Computed values

Q: What does ωB97M-V/SMD//B3LYP-D4 give for the aqueous cleavage of the Si-O bond of Si(OH)3-OSi(OH)3 (a cluster model of SiO2) by F⁻ (3 further explicit waters, etchant at 1 mol/L, associative path) (remark: this method missed its lab check; the change with temperature is unreliable)?
A: The Gibbs energy barrier at 80 °C (largest rise from the reactants or any minimum reached first) is 63.3 kJ/mol and the log10 of the Eyring rate per bond in s⁻¹ (80 °C, 1 mol/L of etchant) is 3.5.

Task: estimate the r²SCAN-D4//ωB97X-D3(BJ) result for cleavage of the SnHCl–H bond in gas-phase SnH2Cl (remark: not checked against measurements).
Answer: bond dissociation energy at 0 K 1.69 eV

Task: estimate the B2GP-PLYP-D3(BJ)//ωB97X-D3(BJ) result for gaseous MoO(NH2)⁺ (triplet, cation of: amidooxomolybdenum) (remark: the singlet is spin-contaminated, so the true gap is probably about twice this).
Answer: electronic energy of the singlet relative to the triplet 0.23 eV

Q: What does r²SCAN + T-matrix and Boltzmann transport give for Si at the In position in bixbyite indium(III) oxide (1 × 10²⁰ cm⁻³ defects in the +1 charge state on S6 indium sites, excluding phonon scattering by free carriers) (remark: this method missed its lab check on dopants that give free carriers; the defect's scattering is probably a little low)?
A: The lattice thermal conductivity at 300 K (with only the defect's force-constant change) is 12.7 W/(m K).

Task: estimate the optB88-vdW//rev-vdW-DF2 result for the reaction RhH(PF3)4(g) + 4 O3(g) → Rh(s) + 4 POF3(g) + 1/2 H2(g) + 4 O2(g) (remark: this method missed its lab check, putting depositions too far uphill).
Answer: electronic reaction energy -14.67 eV, reaction free energy with each gas at 1 bar (200 °C) -16.83 eV, reaction free energy with each gas at 1 bar (300 °C) -17.28 eV and reaction free energy with each gas at 1 bar (400 °C) -17.71 eV

Task: estimate the r²SCAN ΔSCF result for an O atom (neighbours Ga at 1.84 Å (which has 4 O), Zn at 1.91 Å (4 O), Zn at 1.94 Å (4 O)) in amorphous 1:1:4 indium-gallium-zinc oxide (quenched structure 4, no defects) (remark: not checked against measurements; a learned potential made the glass).
Answer: core-level O 1s binding-energy shift (relative to its element's mean in the defect-free film) -0.21 eV

Task: estimate the r²SCAN+rVV10 result for the reaction Hf(NEtMe)4 → C12H31HfN4* + H* (by C-H scission, with the H going to the surface's N; Hf(NEtMe)4 = tetrakis(ethylmethylamido)hafnium) on bare TiN(100) surface (lateral cell area: 1.16 nm²) (remark: crowded by its periodic images).
Answer: Bader charge of the reacting Ti atom at the transition state 1.81 e, Bader charge of the reacting N atom at the transition state -1.71 e, Bader charge of the reacting C atom at the transition state -0.07 e and Bader charge of the reacting H atom at the transition state 0.35 e

Task: estimate the PBEsol on r²SCAN geometries result for the recoil ejection of F from the surface of clean Si(100)-p(2×2) buckled-dimer surface after addition of 6.8 HF per nm² (1.18 nm² slab at 0 K, outermost F launched along the outward normal, 1 bond to substrate Si) (remark: the same calculation in r2SCAN missed its lab check on differences between elements' cohesive energies).
Answer: frozen-atom removal energy (to take neutral F far away with every atom frozen) 7.03 eV

Q: What does transition-state theory on rev-vdW-DF2//r²SCAN+rVV10 give for the reaction Ru(tmm)(CO)3 → Ru(tmm)(CO)2* + CO (Ru(tmm)(CO)3 = tricarbonyl(trimethylenemethane)ruthenium) at a full inhibitor layer of acetic acid (bound by AcOH + OH* → C2H3O2* + H2O; 3.4 per nm²) on a-SiO2 with a surface OH coverage of 4.1 per nm² (supercell area 1.45 nm², p_gas = 10 Pa) (remark: not checked against measurements; from a constrained structure, not a true saddle; one patch of a glass that a learned potential made; the constraint may raise the top; the slab has a lower form; with estimated vibrations)?
A: The log10 of the net rate per site in s⁻¹, ignoring competing reactions (150 °C) is -21.8, the log10 of the net rate per site in s⁻¹, ignoring competing reactions (250 °C) is -17.9 and the log10 of the net rate per site in s⁻¹, ignoring competing reactions (350 °C) is -15.3.

Q: What does r²SCAN give for an In atom (bonded to 5 O; 3.88 Å from the defect) at an O vacancy holding two H (charge +2; as one H on metal and a hydroxyl; the missing O was bonded to 1 In, 1 Ga and 2 Zn; nearest metals In at 1.8 Å, Zn at 2.0 Å, Zn at 2.2 Å, Ga at 2.4 Å and Zn at 3.6 Å) in amorphous 2:1:1 indium-gallium-zinc oxide (remark: not checked against measurements; a learned potential made the glass; without the cell's charged background, about 0.2 eV higher per unit of positive charge; with the core hole its sign may differ)?
A: The initial-state In 1s binding-energy shift (relative to its element's mean in the defect-free film) is 0.57 eV and the initial-state In 1s binding-energy shift (relative to the same atom without the defect) is 0.34 eV.

Task: estimate the rev-vdW-DF2 result for the step in which adsorbed CH3C(CH)CHC(CH2)CH2 and adsorbed O react to give adsorbed CH3C(C)CHC(CH2)CH2 and adsorbed OH on Ru(10-15) (remark: not checked against measurements).
Answer: reaction energy (each species adsorbed separately) -0.24 eV

Q: What does DD-r²SCAN give for Rh on Ga's site in InGaZnO4 (space group P2/m) (with its cations ordered, net spin 1 μB at charge +1 and 2 μB at charge 0) (remark: such values missed their lab check)?
A: The relaxation energy (charge +1, from the geometry of charge 0) is 1.15 eV, the Huang Rhys factor (charge +1, from the geometry of charge 0) is 30, the effective phonon energy (charge +1, along the +1/0 configuration coordinate) is 33 meV, the relaxation energy (charge 0, from the geometry of charge +1) is 1.30 eV, the Huang Rhys factor (charge 0, from the geometry of charge +1) is 35 and the effective phonon energy (charge 0, along the +1/0 configuration coordinate) is 33 meV.